First-principles data

At the r2SCAN with HSE06 band edges + a polaron self-interaction correction level, the Sr(Ga) defect in GaInZnO₄ [#160] (remark: this method missed its lab check on levels) shows a ZPL (e⁻ capture at q = 0) of 2.00 eV, a lattice relaxation energy for electron capture by the 0 charge state of 0.82 eV, a mean phonon energy of the q → q − 1 electron-capture transition with q = 0 of 46 meV, a lower limit of the Huang-Rhys parameter for electron capture at q = 0 of 18.0, a classical electron capture barrier for charge state 0 of 0.42 eV and an emission FWHM at 300 K for electron capture in charge state 0 of 0.54 eV.
At the transition-state theory on optB88-vdW//r2SCAN+rVV10 level, the reaction MoO2Cl* + H2 → MoHOCl(OH)* on amorphous TiO₂ at 4.1 OH per nm² with surface O-MoO₂Cl* formed via O-H* + MoO₂Cl₂ → O-MoO₂Cl* + HCl (surface cell area 1.46 nm², p = 10 Pa) (remark: not checked against measurements; one patch of a glass that a learned potential made; the precursor's own reaction is doubtful; with estimated vibrations) shows a log10(k/s⁻¹) from the adsorbed state at 250 °C of -6.4.